Calculated properties

| Formula | Symmetry | Case | Theory | DOS near EF (about ±0.2 eV) [states/eV per atom] |
|---|---|---|---|---|
| ordered ScSn0.75Ge0.25 | #25 | under uniaxial strain of -3% in the [001] direction | AM05 | 0.594 |
| HfPd8 | #139 | - | r2SCAN+SOC | 0.862 |